Compound & Space group & Case & Method & Remark & Result \\
\hline
alpha-Pt$_{2}$Si & - & - & r2SCAN+SOC & - & electronic DOS in a window of about ±0.4 eV centered on the Fermi energy 0.274 states/eV per atom \\
Cu2AlBSe4 & I-4 & (100) surface, 5.4 Å film & DFT (r2SCAN) & doubtful: the cells may differ in a second way, such as a distortion that only some of them made, so their differences needn't come from the stated change & surface energy σ 0.72 J/m^2 \\
In3Al4As5Sb2 & Cm & Cd substituting for In (site 2 of 3), 1 in 9 & PET-OMat-S (machine-learned potential) & - & substitution energy E$_{sub}$ 0.58 eV \\
TaNi$_{2}$Al$_{5}$ & I4/mmm & zirconium on the tantalum site ($\mathrm{Zr_{Ta}}$), 1 in 5 & DFT (r2SCAN) & - & electronic DOS in a window of about ±0.4 eV centered on the Fermi energy 0.276 states/eV per atom \\
(110)-oriented Ti$_{4}$Ru$_{5}$Ga surface & P4/mmm & 8.6 Å film & DFT (r2SCAN) & - & calculated electronic band gap 0.00 eV \\
cinnabar-type HgSe & - & tin on the mercury site ($\mathrm{Sn_{Hg}}$), 1 in 12 & rVV10 & - & substitution energy E$_{sub}$ -0.29 eV \\
MgZn$_{2}$O$_{3}$ & P-3m1 & neutral zinc vacancy ($\mathrm{V_{Zn}}$), 24-atom cell & MS2 & - & total spin moment m$_{s}$ of the cell 2 μ_B; highest spin magnetic moment among all atomic sites 0.293 μ_B \\
La$_{2}$Pt$_{3}$AgGe$_{4}$ & P-4m2 & neutral germanium antisite on the platinum site ($\mathrm{Ge_{Pt}}$) (5-fold site), 30-atom cell & hybrid DFT (HSE06) & - & electronic DOS in a window of about ±0.4 eV centered on the Fermi energy 0.328 states/eV per atom \\
(100)-oriented HfMoN$_{2}$ surface & Pnma & 10.9 Å film & DFT-PBEsol & - & surface energy σ 3.31 J/m^2 \\
LaSb & - & (110) surface slab, about 15 Å thick, with Lu for the outermost La & DFT (r2SCAN) & - & electronic DOS in a window of about ±0.2 eV centered on the Fermi energy 0.471 states/eV per atom \\
Hg3ZnSe2Te2 & R3m & - & MACE-MPA-0 (machine-learned potential) & - & C$_{44}$ 12.92 GPa; ν (Hill average) 0.335; longitudinal wave velocity of the polycrystalline aggregate 2.890 km/s; polycrystalline transverse sound velocity 1.438 km/s; Debye temperature Θ$_{D}$ from the average sound velocity 151.0 K \\
Y$_{6}$CoSn$_{2}$ & P31m & cadmium on the tin site ($\mathrm{Cd_{Sn}}$), 1 in 6 & DFT (r2SCAN) & - & lattice parameter a 8.487 angstrom; c-axis lattice parameter 3.923 angstrom; average distance from the dopant site to its 9 nearest neighbors 3.296 angstrom; relative change in volume per atom -0.052 % \\
(100)-oriented Pb$_{3}$SnSe$_{4}$ surface & I4/mmm & 12.1 Å film & r2SCAN+rVV10 & - & surface energy σ 0.28 J/m^2 \\
Rb$_{4}$HfTe$_{4}$ & I-42m & - & DFT-PBEsol & - & C$_{33}$ 32.06 GPa; C$_{44}$ 3.71 GPa; ν (Hill average) 0.317; longitudinal wave velocity of the polycrystalline aggregate 2.245 km/s; polycrystalline transverse sound velocity 1.161 km/s; Debye temperature Θ$_{D}$ from the average sound velocity 109.3 K \\
Rb$_{2}$VCl$_{5}$Br & I4mm & chromium on the vanadium site ($\mathrm{Cr_{V}}$), 1 in 4 & DFT (r2SCAN) & doubtful: the run may have ended in a false, metastable or unconverged electronic or spin state & electronic DOS in a window of about ±0.4 eV centered on the Fermi energy 0.352 states/eV per atom; spin polarisation in the vicinity of the Fermi level 80.38 %; highest spin magnetic moment among all atomic sites 2.730 μ_B \\
MgV$_{2}$Cl$_{6}$ & C2/m & - & r2SCAN+D3(BJ) & not the ground state & highest spin magnetic moment among all atomic sites 2.621 μ_B \\
CaPdMnGe$_{2}$ & I-4m2 & - & r2SCAN+rVV10 & - & electronic DOS in a window of about ±0.2 eV centered on the Fermi energy 0.413 states/eV per atom; spin polarisation in the vicinity of the Fermi level 19.80 %; highest spin magnetic moment among all atomic sites 3.832 μ_B \\
InGa4PAs4 & Imm2 & (010) surface, 8.1 Å film & DFT (r2SCAN) & - & electron affinity χ 3.94 eV \\
(001)-oriented TaNiGe surface & Pnma & 14.2 Å film & hybrid DFT (HSE06) & doubtful: it includes the strain energy of another functional's geometry & surface energy σ 2.77 J/m^2 \\
Ge$_{2}$Sn$_{3}$C$_{3}$ & Pm & - & PET-MAD-S 1.6 (machine-learned potential) & - & volume 17.6 Å³ per atom \\
ZrMnGe & I4/mmm & - & DFT-PBEsol & - & C$_{13}$ 102.4 GPa; C$_{33}$ 258.5 GPa; C$_{44}$ 83.18 GPa; highest spin magnetic moment among all atomic sites 1.900 μ_B; ν (Hill average) 0.265; longitudinal wave velocity of the polycrystalline aggregate 5.962 km/s \\
SnHgAg$_2$SSe$_3$ & Cm & cadmium on the mercury site, 1 in 4 & PET-OMat-S+D3(BJ) (machine-learned potential) & - & substitution energy E$_{sub}$ -0.80 eV \\
In3Ga2PAs4 & Cm & (010) surface, 6.2 Å film & optPBE-vdW & - & ionization potential (IP) 5.19 eV \\
RbAuTe & P6$_{3}$/mmc & antimony on the tellurium site ($\mathrm{Sb_{Te}}$), 1 in 8 & DFT-PBEsol & - & calculated E$_{LUMO}$ − E$_{HOMO}$ 0.000 eV \\